First-principles data

At the r²SCAN level, CrCoAs (space group No. 189) shows a magnetization M of 1.42 μB per atom. At the r²SCAN level, CsLiP2O6 (space group I-42m) shows a magnetization M of 0.00 μB per atom. According to HSEsol, K2HfCl6 (space group I4/m) has a magnetization M of 0.00 μB per atom. According to r²SCAN, Ni2FeSe4 (space group No. 12) has a magnetization M of 0.25 μB per atom. At the r2SCAN+rVV10 level, NaMn2AsTe (space group No. 107) shows a magnetization M of 0.00 μB per atom. According to GGA-PBE, CsI (space group No. 139) has a magnetization M of 0.00 μB per atom. According to r2SCAN+rVV10, RbK3Pt2Te4 (space group No. 25) has a magnetization M of 0.00 μB per atom. At the BEEF-vdW level, PdCd (space group P4/mmm) shows a magnetization M of 0.00 μB per atom. At the r²SCAN level, Cs2KAg3Sb2 (space group No. 166) shows a magnetization M of 0.00 μB per atom. According to r2SCAN+rVV10, La2PBr2 (space group No. 164) has a magnetization M of 0.00 μB per atom. According to r²SCAN, Ta5Al3C (space group No. 193) has a magnetization M of 0.00 μB per atom. According to r²SCAN, La2AsO2 (space group No. 70) has a magnetization M of 0.00 μB per atom. According to r²SCAN, RbZnAs (space group No. 194) has a magnetization M of 0.00 μB per atom. At the r²SCAN level, GdRh2P2 (space group No. 129) (remark: the magnetic order is undecided) shows a magnetization M of 0.00 μB per atom. At the r²SCAN level, AgCo3CrS5 (space group R3m) shows a magnetization M of 0.00 μB per atom. At the r²SCAN level, LiNiPtGe (space group No. 47) shows a magnetization M of 0.00 μB per atom. According to GGA-PBE, K2PdCl6 (space group No. 14) has a magnetization M of 0.00 μB per atom. According to r²SCAN, ThPa2U (space group No. 139) has a magnetization M of 0.00 μB per atom. According to r²SCAN, ScMgNi2Al4 (space group No. 38) has a magnetization M of 0.00 μB per atom. According to r²SCAN, NdMnCuGe2 (space group No. 119) (remark: 4f moments left out) has a magnetization M of 0.77 μB per atom. At the r2SCAN+rVV10 level, BiIrSe (space group No. 29) shows a magnetization M of 0.00 μB per atom. According to HSEsol, olivine-type Ca2SiSe4 has a magnetization M of 0.00 μB per atom. According to r2SCAN+rVV10, NaScTeSe (space group No. 156) has a magnetization M of 0.00 μB per atom. According to r²SCAN, ThIr4B4 (space group P42/n) has a magnetization M of 0.00 μB per atom. According to r2SCAN+U, V2IBr5 (space group No. 8) (remark: the magnetic order is undecided) has a magnetization M of 0.50 μB per atom. According to r²SCAN, α-LiFeO2-type LiInO2 has a magnetization M of 0.00 μB per atom. At the r²SCAN level, ThMnGe2 (space group No. 63) shows a magnetization M of 0.00 μB per atom. According to r²SCAN, ZrMnPt2 (space group No. 225) (remark: the magnetic order is undecided) has a magnetization M of 0.00 μB per atom. At the r²SCAN level, NaAgMnI4 (space group No. 82) shows a magnetization M of 0.00 μB per atom. According to r2SCAN+U, AgMnF4 (space group P-1) has a magnetization M of 0.00 μB per atom. At the r²SCAN level, Rb2Li3MnS4 (space group Ibam) shows a magnetization M of 0.00 μB per atom. At the r2SCANh level, delafossite CuScO2 (space group R-3m) shows a magnetization M of 0.00 μB per atom.